Al2Ca3P4 (C2/c) by r²SCAN + spin-orbit coupling => valence-band spin splitting Δv 0.00 meV, valence-band spin-splitting constant 0.00 eV Å, spin splitting of the conduction band 0.00 meV, conduction-band spin-splitting constant α 0.00 eV Å
PdGeS (Pca21) by r²SCAN + spin-orbit coupling => valence-band spin splitting Δv 13 meV, spin splitting of the conduction band 22 meV
Zn2As2O7 (C2/m) by r²SCAN + spin-orbit coupling => valence-band spin splitting Δv 0.00 meV, valence-band spin-splitting constant 0.00 eV Å, spin splitting of the conduction band 0.00 meV, conduction-band spin-splitting constant α 0.00 eV Å
NaCsGeF6 (Pbcm) by r²SCAN + spin-orbit coupling => valence-band spin splitting Δv 0.00 meV, valence-band spin-splitting constant 0.00 eV Å, spin splitting of the conduction band 0.00 meV, conduction-band spin-splitting constant α 0.00 eV Å
LiMg4Fe2H13 (P63/mmc) by r²SCAN + spin-orbit coupling => valence-band spin splitting Δv 0.00 meV, valence-band spin-splitting constant 0.00 eV Å, spin splitting of the conduction band 0.00 meV, conduction-band spin-splitting constant α 0.00 eV Å
C7H14ClNO6 (P-1) by r²SCAN + spin-orbit coupling => valence-band spin splitting Δv 0.00 meV, valence-band spin-splitting constant 0.00 eV Å, spin splitting of the conduction band 0.00 meV, conduction-band spin-splitting constant α 0.00 eV Å
C16H14IN5 (P21) by r²SCAN + spin-orbit coupling => valence-band spin splitting Δv 0.00 meV, spin splitting of the conduction band 5 meV
Li(H2SO4)3(HSO4) (P1) by r²SCAN + spin-orbit coupling => valence-band spin splitting Δv 1 meV, spin splitting of the conduction band 0.00 meV
MgAgK2Br5 (Cmc21) by r²SCAN + spin-orbit coupling => valence-band spin splitting Δv 4 meV, valence-band spin-splitting constant 0.09 eV Å, spin splitting of the conduction band 0.00 meV
AuRb6Br2Cl3 (C2/m) by r²SCAN + spin-orbit coupling => valence-band spin splitting Δv 0.00 meV, valence-band spin-splitting constant 0.00 eV Å, spin splitting of the conduction band 0.00 meV, conduction-band spin-splitting constant α 0.00 eV Å
LaScGe2O7 (C2) by r²SCAN + spin-orbit coupling => valence-band spin splitting Δv 0.00 meV, spin splitting of the conduction band 0.00 meV
high tridymite (SiO2) by r²SCAN + spin-orbit coupling => valence-band spin splitting Δv 0.00 meV, valence-band spin-splitting constant 0.00 eV Å, spin splitting of the conduction band 0.00 meV, conduction-band spin-splitting constant α 0.00 eV Å
warwickite MgScO4B by r²SCAN + spin-orbit coupling => valence-band spin splitting Δv 0.00 meV, valence-band spin-splitting constant 0.00 eV Å, spin splitting of the conduction band 0.00 meV, conduction-band spin-splitting constant α 0.00 eV Å
pyrite-type CdSe2 by r²SCAN + spin-orbit coupling => valence-band spin splitting Δv 0.00 meV, valence-band spin-splitting constant 0.00 eV Å, spin splitting of the conduction band 0.00 meV, conduction-band spin-splitting constant α 0.00 eV Å
CaK2I2Cl2 (I4/mmm) by r²SCAN + spin-orbit coupling => valence-band spin splitting Δv 0.00 meV, valence-band spin-splitting constant 0.00 eV Å, spin splitting of the conduction band 0.00 meV, conduction-band spin-splitting constant α 0.00 eV Å
Sn2AgNaBr6 (R3) by r²SCAN + spin-orbit coupling => valence-band spin splitting Δv 27 meV, valence-band spin-splitting constant 0.34 eV Å, spin splitting of the conduction band 120 meV, conduction-band spin-splitting constant α 0.69 eV Å
Li2HPO3·H2O (P21/c) by r²SCAN + spin-orbit coupling => valence-band spin splitting Δv 0.00 meV, valence-band spin-splitting constant 0.00 eV Å, spin splitting of the conduction band 0.00 meV, conduction-band spin-splitting constant α 0.00 eV Å
C11H9N3O (P-1) by r²SCAN + spin-orbit coupling => valence-band spin splitting Δv 0.00 meV, valence-band spin-splitting constant 0.00 eV Å, spin splitting of the conduction band 0.00 meV, conduction-band spin-splitting constant α 0.00 eV Å
Zn4KSbO7 (P63mc) by r²SCAN + spin-orbit coupling => valence-band spin splitting Δv 4 meV, spin splitting of the conduction band 0.00 meV
N2H8S2O5 (Pnma) by r²SCAN + spin-orbit coupling => valence-band spin splitting Δv 0.00 meV, valence-band spin-splitting constant 0.00 eV Å, spin splitting of the conduction band 0.00 meV, conduction-band spin-splitting constant α 0.00 eV Å
AlAsO4 (I41md) by r²SCAN + spin-orbit coupling => valence-band spin splitting Δv 0.00 meV, spin splitting of the conduction band 0.00 meV
C20H8S2 (P21/c) by r²SCAN + spin-orbit coupling => valence-band spin splitting Δv 0.00 meV, valence-band spin-splitting constant 0.00 eV Å, spin splitting of the conduction band 0.00 meV, conduction-band spin-splitting constant α 0.00 eV Å
InAuO2 (P63/mmc) by r²SCAN + spin-orbit coupling => valence-band spin splitting Δv 0.00 meV, valence-band spin-splitting constant 0.00 eV Å, spin splitting of the conduction band 0.00 meV, conduction-band spin-splitting constant α 0.00 eV Å
BaCsSb (P63/mmc) by r²SCAN + spin-orbit coupling => valence-band spin splitting Δv 0.00 meV, valence-band spin-splitting constant 0.00 eV Å, spin splitting of the conduction band 0.00 meV, conduction-band spin-splitting constant α 0.00 eV Å
Fr6SnCl8 (R-3) by r²SCAN + spin-orbit coupling => valence-band spin splitting Δv 0.00 meV, valence-band spin-splitting constant 0.00 eV Å, spin splitting of the conduction band 0.00 meV, conduction-band spin-splitting constant α 0.00 eV Å
C6H6O4 (P21/m) by r²SCAN + spin-orbit coupling => valence-band spin splitting Δv 0.00 meV, valence-band spin-splitting constant 0.00 eV Å, spin splitting of the conduction band 0.00 meV, conduction-band spin-splitting constant α 0.00 eV Å
Na2Li2OsO6 (P-31m) by r²SCAN + spin-orbit coupling => valence-band spin splitting Δv 0.00 meV, valence-band spin-splitting constant 0.00 eV Å, spin splitting of the conduction band 0.00 meV, conduction-band spin-splitting constant α 0.00 eV Å
V3Bi3Sr2O14 (P-1) by r²SCAN + spin-orbit coupling => valence-band spin splitting Δv 0.00 meV, valence-band spin-splitting constant 0.00 eV Å, spin splitting of the conduction band 0.00 meV, conduction-band spin-splitting constant α 0.00 eV Å
Cs2P3 (Fddd) by r²SCAN + spin-orbit coupling => valence-band spin splitting Δv 0.00 meV, valence-band spin-splitting constant 0.00 eV Å, spin splitting of the conduction band 0.00 meV, conduction-band spin-splitting constant α 0.00 eV Å
Sn2OF2 (C2/m) by r²SCAN + spin-orbit coupling => valence-band spin splitting Δv 0.00 meV, valence-band spin-splitting constant 0.00 eV Å, spin splitting of the conduction band 0.00 meV, conduction-band spin-splitting constant α 0.00 eV Å
Ta2InF11 (Ibam) by r²SCAN + spin-orbit coupling => valence-band spin splitting Δv 0.00 meV, valence-band spin-splitting constant 0.00 eV Å, spin splitting of the conduction band 0.00 meV, conduction-band spin-splitting constant α 0.00 eV Å
C4H2O4N2 (P21/c) by r²SCAN + spin-orbit coupling => valence-band spin splitting Δv 0.00 meV, valence-band spin-splitting constant 0.00 eV Å, spin splitting of the conduction band 0.00 meV, conduction-band spin-splitting constant α 0.00 eV Å